the reaction Mo(CH2CHCH2)Cp(CO)2* → Mo(CH2CCH2)Cp(CO)2* + H* on Mo(321) precovered with 1.8 CH2CHCH2 per nm² (slab cell with a surface area of 1.67 nm²) was studied in optB88-vdW//rev-vdW-DF2 (remark: the same calculation in rev-vdW-DF2 missed its lab check on clean surfaces' barriers; the layer rearranges into a higher form than its reference, and a lower one may exist; the search may have missed a lower arrangement of the layer; the clean surface was searched harder than the layer; it binds differently on the clean surface), where its ETS(covered) − ETS(clean), both relative to the gas phase equals 1.00 eV. CH₃OH* → CH₂OH* + H* on Rh(111) with 1.3 hfac ligands per nm² preadsorbed (1.57 nm² cell, hfac: hexafluoroacetylacetonate) was studied in RPBE//rev-vdW-DF2 (remark: the clean surface's cell may differ in width), where its ETS(covered) − ETS(clean), both relative to the gas phase equals -0.25 eV. Within r2SCAN+rVV10//rev-vdW-DF2, oxygen-assisted abstraction Ir(CH₂CHCH₂)(CO)₃* + O* → Ir(CH₂CHCH)(CO)₃* + OH* on Ir(111) precovered with 7.4 O per nm² (slab cell with a surface area of 1.61 nm²) (remark: the same calculation in rev-vdW-DF2 missed its lab check on clean surfaces' barriers; the barrier may be far too high, as the path may not begin at the reactant's lowest pose; the clean surface was searched harder than the layer; the clean surface's cell may differ in width; it binds differently on the clean surface) is found to have an ETS(covered) − ETS(clean), both relative to the gas phase of 2.36 eV. Within rev-vdW-DF2, the reaction Ru(C6H6)(tmm)* + O* → Ru(cyclo[CCHCHCHCHCH])(tmm)* + OH* on Ru(0001) precovered with 10.1 O per nm² (1.59 nm² cell, tmm: trimethylenemethane) (remark: this method missed its lab check on clean surfaces' barriers; only an estimate, as no saddle converged; the clean surface's cell may differ in width) is found to have an ETS(covered) − ETS(clean), both relative to the gas phase of 1.14 eV.